DFT results

With r²SCAN, we obtain for Hf2VTiO8 (space group No. 25) a largest spin moment on one atom of 0.884 μB.

With PBE+U, we obtain for Sr2CoB2O6 (space group No. 14) a largest spin moment on one atom of 2.680 μB.

Calculations on CrMn2Te3 (space group C2/m) with HSE yield a largest spin moment on one atom of 4.333 μB.

With r²SCAN, we obtain for CrMnSbO6 (space group No. 102) a largest spin moment on one atom of 2.830 μB.

With GGA-PBE, we obtain for AgLiMn2O4 (space group No. 25) (on the lattice of NaLiMn2O4) a largest spin moment on one atom of 3.624 μB.

With GGA-PBE, we obtain for Ti3Fe4Al4 (space group Immm) a largest spin moment on one atom of 0.040 μB.

Calculations on Na3Mn2SbO6 (space group No. 12) with r²SCAN yield a largest spin moment on one atom of 4.520 μB.

Calculations on VNbS4 (space group P-6m2) (-1.2% biaxial strain in the (0001) plane) with HSEsol yield a largest spin moment on one atom of 1.080 μB.

With rev-vdW-DF2, we obtain for MnCl2 (space group C2/m) (+2% uniaxial strain along [100], other dimensions held) a largest spin moment on one atom of 4.408 μB, an energy relative to the unstrained cell of 1.203 meV/atom and a uniaxial stress, positive in tension of 1.145 GPa.

Calculations on colquiriite-type LiSrCrF6 with r²SCAN yield a largest spin moment on one atom of 2.870 μB.

Calculations on MnSO3F (space group No. 14) with r²SCAN yield a largest spin moment on one atom of 4.410 μB.

With DFT-LDA, we obtain for LaFe3B4O12 (space group R32) (remark: not the ground state) a largest spin moment on one atom of 4.190 μB.